An O atom (bonded to P, and to Si of the surface) of intact adsorbed BuPO3H2 on dried amorphous SiO2, with strained, exposed Si and 1.4 free OH per nm² (coverage 0.69 per nm²) was studied in HSE06 ΔSCF on r2SCAN+rVV10 geometries (remark: its lab check passed, but had no case like this; one small patch, and a learned potential made the glass; the surface is metastable, as it has a lower form; at best metastable, as a reacted form is lower), where its EB(O 1s) (adsorbate-free surface E_vac = 0, calibrated to one experimental line) equals 539.09 eV and its binding energy offset of the oxygen 1s photoemission peak from the substrate's own peak equals 0.93 eV.
Within PBEsol ΔSCF on r2SCAN+rVV10 geometries, an O atom (in C9H17HfN2O3; bonded to O and C) of the adsorbed product of the step O-Hf(C5H5)(NMe2)2* + O3 → O-Hf(C5H5)(NMe2)(NMeCH2-OOOH)* (earlier: HfCp(NMe2)3 binds at O-H and loses NMe2 as HNMe2) on hydroxylated monoclinic HfO2 (-111) facet with 2.3 terminal OH and 2.3 μ-OH groups per nm² (coverage = 0.76/nm2) (remark: its lab check passed, but had no case like this; the product may have lower forms; less sure, as electrons probably drifted into a level that the hole pulls down) is found to have an EB(O 1s) (adsorbate-free surface E_vac = 0, calibrated to one experimental line) of 538.72 eV and a binding energy offset of the oxygen 1s photoemission peak from the substrate's own peak of 3.37 eV.